Calculated properties

Calculations on PrNi2B2C (I4/mmm, no. 139) with r2SCAN meta-GGA yield a ρ_calc of 7.08 g/cm^3, an energy relative to competing phases of -19 meV per atom and a Fermi-level density of states of 0.35 per eV per atom.

Calculations on chalcopyrite silver aluminum diselenide with r2SCAN meta-GGA yield a ρ_calc of 4.95 g/cm^3, an energy relative to competing phases of -50 meV per atom and a cohesive energy (E_coh) of 3.62 eV/atom. In experiments on AgAlSe2 (I-42d), the density is 5.07 g/cm³ (chalcopyrite, X-ray).

Calculations on Lu3Sb5O12 (I-43m, no. 217) with r2SCAN meta-GGA yield a ρ_calc of 7.25 g/cm^3, an energy relative to competing phases of -39 meV per atom and a cohesive energy (E_coh) of 5.37 eV/atom.

With r2SCAN meta-GGA, we obtain for InGa2AlO6 (Cm, no. 8) a ρ_calc of 5.67 g/cm^3, an energy relative to competing phases of 47 meV per atom and a cohesive energy (E_coh) of 5.16 eV/atom.

Calculations on iridium ditelluride (C2/m, no. 12) with r2SCAN meta-GGA yield a ρ_calc of 10.21 g/cm^3, an energy relative to competing phases of -58 meV per atom, a cohesive energy (E_coh) of 4.23 eV/atom and a Fermi-level density of states of 0.17 per eV per atom. As measured, IrTe2 (P-3m1) has a density of 10.3 g/cm³ (X-ray density).

Calculations on ScAsS3 (P21/m, no. 11) with r²SCAN+D4 yield a ρ_calc of 3.33 g/cm^3 and an energy relative to competing phases of 51 meV per atom.

With r²SCAN+rVV10, we obtain for Zr6ZnBi2 (P-62m, no. 189) a ρ_calc of 8.45 g/cm^3, an energy relative to competing phases of -39 meV per atom, a cohesive energy (E_coh) of 5.17 eV/atom and a Fermi-level density of states of 0.45 per eV per atom.

Calculations on TaPd2 (Immm, no. 71) with r2SCAN meta-GGA yield a ρ_calc of 14.03 g/cm^3, an energy relative to competing phases of -11 meV per atom, a cohesive energy (E_coh) of 5.84 eV/atom and a Fermi-level density of states of 0.57 per eV per atom.

Calculations on Hf3MoC4 (R-3m) with r2SCAN meta-GGA yield a ρ_calc of 11.88 g/cm^3, an energy relative to competing phases of 64 meV per atom, a cohesive energy (E_coh) of 7.70 eV/atom and a Fermi-level density of states of 0.21 per eV per atom.

With r2SCAN meta-GGA, we obtain for Sr2La2O5 (Cmce, no. 64) a ρ_calc of 6.17 g/cm^3, an energy relative to competing phases of 60 meV per atom and a cohesive energy (E_coh) of 6.16 eV/atom.

With rev-vdW-DF2, we obtain for Ba2TeF2 (I4/mmm) a ρ_calc of 5.52 g/cm^3 and an energy relative to competing phases of -13 meV per atom.

Calculations on Nd4Mg3Co2 (P2/m, no. 10) with r2SCAN meta-GGA yield a ρ_calc of 5.45 g/cm^3, an energy relative to competing phases of 35 meV per atom and a Fermi-level density of states of 0.82 per eV per atom.

Calculations on Ca3Ga2Sn2 (Immm) with r2SCAN meta-GGA yield a ρ_calc of 4.32 g/cm^3, an energy relative to competing phases of 10 meV per atom, a cohesive energy (E_coh) of 3.31 eV/atom and a Fermi-level density of states of 0.25 per eV per atom.

With r2SCAN meta-GGA, we obtain for Ag2InAlTe4 (I-4, no. 82) a ρ_calc of 5.56 g/cm^3, an energy relative to competing phases of 0 meV per atom and a cohesive energy (E_coh) of 3.01 eV/atom.

With r2SCAN meta-GGA, we obtain for Mg2HfO4 (C2/m) a ρ_calc of 5.42 g/cm^3, an energy relative to competing phases of 90 meV per atom and a cohesive energy (E_coh) of 6.26 eV/atom.

Calculations on nickel sulphate (Cmcm, no. 63) with r²SCAN+U yield a ρ_calc of 4.00 g/cm^3 and an energy relative to competing phases of -102 meV per atom. When it is measured, the density is 4.01 g/cm³ (orthorhombic (I), X-ray density, X-ray diffraction).